First-principles data

| Crystal | Symmetry | System | Method | Remark | Result | measured |
|---|---|---|---|---|---|---|
| MnNi2Si | Fm-3m | - | DFT (LDA) | - | spin polarization near EF -25.84 %; largest atomic spin magnetic moment 3.163 μB | - |
| NiBrI | - | ultrathin sheet, lattice parameters set to NiClI values | DFT-PBE | - | total magnetic moment per atom 0.66 μB per atom | - |
| AlIn2As2Sb | No. 44 | uniaxial strain ε = -2% along [001] | DFT (LDA) | - | volume per atom 27.6 A^3/atom | - |
| NaO3Cl | P213 | - | SevenNet-l3i5 (machine-learned potential) | - | ΔHf -0.68 eV atom⁻¹ | formation enthalpy = -357.73 kJ/mol (298.15 K) |
| SnNbC2 | No. 160 | - | PET-OMAD-S (machine-learned potential) | without LO-TO splitting | top zone-centre optical mode 631 cm-1 | - |
| AuPd | No. 166 | +1% (0001) biaxial strain, out-of-plane dimension fixed | DFT-PBE | - | density of electronic states g(E) within roughly 0.2 eV on either side of the Fermi level 0.644 states/eV per atom; average vF 5.106 10⁵ m/s | - |
| SnZrBa2O6 | No. 123 | +0.5% isotropic strain within the (001) plane | DFT-PBEsol | - | strain energy Es 0.624 meV per atom; average in-plane stress (tensile positive) 1.625 GPa | - |
| WTaCN | No. 25 | uniaxial strain ε = +3% along [001] | rev-vdW-DF2 | - | density of electronic states g(E) within roughly 0.2 eV on either side of the Fermi level 0.093 states/eV per atom; strain energy Es 16.94 meV per atom; tension-positive uniaxial stress 16.83 GPa | - |